DFT results

Calculations on IrCs<sub>20</sub>As<sub>3</sub>S<sub>16</sub>F<sub>8</sub> (C2) with r²SCAN yield a volume per atom of 36 Å³ per atom.
With r²SCAN, we obtain for Zr3PbC2Bi (P2/m) an E<sub>form</sub> of -0.7 eV per atom.
Calculations on Ti<sub>3</sub>Ge<sub>7</sub>TcSiF<sub>32</sub> (Cm) with r²SCAN+rVV10 yield a theoretical E<sub>gap</sub> of 1.8 eV.
With r²SCAN+rVV10, we obtain for SnMgAg<sub>2</sub>S<sub>4</sub> (I-4) a B<sub>0</sub> of 60 GPa.
Calculations on Al<sub>3</sub>CuO<sub>6</sub> (Cm) with r²SCAN yield a largest atomic magnetic moment of 1.06 μ_B, a magnetization of 0.00 T and an energy by which FM order is favored over the best competing order of -4 meV per magnetic atom.
With HSE, we obtain for MoGaTe<sub>2</sub>S (R3m) a theoretical direct gap E<sub>g</sub>^dir of 1.41 eV and a theoretical band gap including spin-orbit coupling of 1.23 eV.
With GGA-PBEsol, we obtain for Zr5In4 (I4/mmm) a volumetric mass density of 7.80 g/cm^3, an E<sub>hull</sub> (compound itself excluded from the hull) of 80 meV/atom and a N(E<sub>F</sub>) of 1.01 per eV per atom.
With r²SCAN, we obtain for HfZr2CTe (Cmcm) a weighted surface energy of the Wulff shape of 1.27 J/m², an area fraction of the dominant facet family in the Wulff shape of 31 %, a degree of flatness of the equilibrium particle shape of 1.57, an elongation ratio of the Wulff shape of 1.26, a particle sphericity from the Wulff construction of 0.88 and a formation energy of a 5-nanometer particle of -0.669 eV per atom.